| Compound | Symmetry | System | Theory | Remark | Energy of substitution [eV] |
|---|---|---|---|---|---|
| monoclinic Ga5In2P4As3 | Cm | substitutional tin impurity at the gallium site (Sn_Ga) (site 2 of 5), 1 in 10 | GGA-PBEsol | doubtful | 1.35 |
| D88 Zr5Si3 | - | substitutional silver impurity at the zirconium site (Ag_Zr) (8-fold site), 1 in 20 | MS-PBEl | doubtful: it includes the strain energy of another functional's geometry | 2.04 |
| rock-salt MnN | Fm-3m | Bi substituting for Mn, 1 in 16 | LDA | not the ground state; doubtful: it includes the strain energy of another functional's geometry | 5.82 |
| monoclinic Al2Ga4N3P3 | P2 | substitutional zinc impurity at the aluminum site (Zn_Al) (site 1 of 2), 1 in 8 | HSE06 | doubtful | 2.07 |
| cubic spinel zinc gallate | - | substitutional arsenic impurity at the gallium site (As_Ga), 1 in 8 | PBEsol+D3(BJ) | doubtful: it includes the strain energy of another functional's geometry | 3.54 |
| orthorhombic Pt3Ti5 | Cmmm | substitutional zinc impurity at the platinum site (Zn_Pt) (next to 4 Pt and 8 Ti), 1 in 12 | GGA-PBEsol | - | 1.23 |
| orthorhombic Al2Ga3In3P8 | P222 | substitutional zinc impurity at the aluminum site (Zn_Al), 1 in 4 | SevenNet-l3i5+D3(BJ) (machine-learned potential) | - | 0.90 |
| monoclinic Cd4MgS3Se2 | Cm | substitutional manganese impurity at the cadmium site (Mn_Cd) (next to 4 Se), 1 in 12 | r²SCAN | - | -0.44 |
| Ruddlesden–Popper Ti2Sr3O7 | I4/mmm | substitutional antimony impurity at the titanium site (Sb_Ti), 1 in 8 | AM05 | doubtful: it includes the strain energy of another functional's geometry | 7.48 |
| orthorhombic TiB (titanium monoboride) | Pnma | substitutional aluminum impurity at the boron site (Al_B), 1 in 16 | SevenNet-l3i5 (machine-learned potential) | - | 3.09 |
| tetragonal CdY2Ge2 | P4/mbm | substitutional gallium impurity at the cadmium site (Ga_Cd), 1 in 6 | HSE06 | doubtful: it includes the strain energy of another functional's geometry | 0.13 |
| monoclinic HfY2CaAs4 | P2/m | substitutional bismuth impurity at the calcium site (Bi_Ca), 1 in 4 | r2SCAN+SOC | doubtful: it includes the strain energy of another functional's geometry | 3.63 |